ωB97X-D3(BJ) gives gaseous TaCl4(OPh)⁺ (doublet, cation of: tetrachloro(phenoxo)tantalum) a highest Hirshfeld atomic spin density on any Cl atom of 0.01 and a Hirshfeld spin population on the phenoxo ligand of 0.97.
ωB97X-D3(BJ) gives gaseous SiCl2(NHtBu) (name: (tert-butylamido)dichlorosilicon) a highest Hirshfeld atomic spin density on any Cl atom of 0.13 and a Hirshfeld spin population on the tert-butylamido ligand of 0.13.
ωB97X-D3(BJ) gives gaseous WCl5(SMe2) (name: pentachloro(dimethyl sulfide)tungsten) a highest Hirshfeld atomic spin density on any Cl atom of 0.09 and a Hirshfeld spin population on the dimethyl sulfide ligand of 0.02.
ωB97X-D3(BJ) predicts that gaseous AlCl3(NH3)⁺ (doublet, cation of: amminetrichloroaluminium) has a highest Hirshfeld atomic spin density on any Cl atom of 0.49 and a NH3 Hirshfeld spin population of 0.00.
ωB97X-D3(BJ) gives gaseous PdCl2(PMe3)⁺ (doublet, cation of: dichloro(trimethylphosphine)palladium) a highest Hirshfeld atomic spin density on any Cl atom of 0.27 and a Hirshfeld α − β electron population of the P(CH₃)₃ ligand of -0.03.
ωB97X-D3(BJ) predicts that gaseous HfCl3(Me-amd)⁻ (doublet, anion of: trichloro(N,N'-dimethylacetamidinato)hafnium) has a highest Hirshfeld atomic spin density on any Cl atom of 0.02 and a Hirshfeld spin population on the N,N'-dimethylacetamidinato ligand of 0.84.
ωB97X-D3(BJ) predicts that gaseous ZrCl3(OAc)⁺ (doublet, cation of: (acetato)trichlorozirconium) has a highest Hirshfeld atomic spin density on any Cl atom of 0.50 and a Hirshfeld spin population on the acetato ligand of 0.00.
ωB97X-D3(BJ) gives gaseous NbCl5(NH3)⁺ (doublet, cation of: amminepentachloroniobium) a highest Hirshfeld atomic spin density on any Cl atom of 0.50 and a NH3 Hirshfeld spin population of 0.00.
ωB97X-D3(BJ) gives gaseous MoCl3(NMe2)⁺ (doublet, cation of: trichloro(dimethylamido)molybdenum) a highest Hirshfeld atomic spin density on any Cl atom of 0.09 and a Hirshfeld α − β electron population of the N(CH₃)₂ fragment of -0.04.
ωB97X-D3(BJ) gives gaseous SnCl3(OiPr)⁻ (doublet, anion of: trichloro(isopropoxo)tin) a highest Hirshfeld atomic spin density on any Cl atom of 0.21 and a Hirshfeld spin on the isopropoxo ligand of 0.04.
ωB97X-D3(BJ) gives gaseous MoCl5(NHMe)⁻ (doublet, anion of: pentachloro(methylamido)molybdenum) a highest Hirshfeld atomic spin density on any Cl atom of 0.07 and a Hirshfeld spin population on the methylamido ligand of -0.08.
ωB97X-D3(BJ) predicts that gaseous TiCl3(OH)⁺ (doublet, cation of: trichloro(hydroxo)titanium) has a highest Hirshfeld atomic spin density on any Cl atom of 0.50 and a Hirshfeld spin on the coordinated OH group of 0.00.
ωB97X-D3(BJ) gives gaseous WCl5(SMe2)⁻ (triplet, anion of: pentachloro(dimethyl sulfide)tungsten) a highest Hirshfeld atomic spin density on any Cl atom of 0.13 and a Hirshfeld spin population on the dimethyl sulfide ligand of 0.07.
ωB97X-D3(BJ) predicts that gaseous LaCl3(C2H4)⁺ (doublet, cation of: trichloro(ethylene)lanthanum) has a highest Hirshfeld atomic spin density on any Cl atom of 0.26 and a Hirshfeld spin population on the ethylene ligand of 0.72.
ωB97X-D3(BJ) predicts that gaseous ZrCl4(PH3)⁻ (doublet, anion of: tetrachloro(phosphine)zirconium) has a highest Hirshfeld atomic spin density on any Cl atom of 0.04 and an integrated Hirshfeld spin density on the phosphine ligand of 0.08.